Simulation summary

Compound, System, Theory, Remark, Change in adsorption energy from the clean surface (positive if weaker) [eV]
CH3CH2OH adsorbed on Rh(111) precovered with 3.0 CH2CHCH2 per nm², 1.01 nm² cell, RPBE//rev-vdW-DF2, the same calculation in rev-vdW-DF2 missed its lab check on clean surfaces; it binds differently on the clean surface, 0.28
CHOH adsorbed on Ru(0001) precovered with 1.3 dmpd per nm², "1.59 nm² cell, dmpd: 2,4-dimethylpentadienyl", rev-vdW-DF2, this method missed its lab check on clean surfaces; an adsorbed state may be short-lived; the clean surface's cell may differ in width, 0.16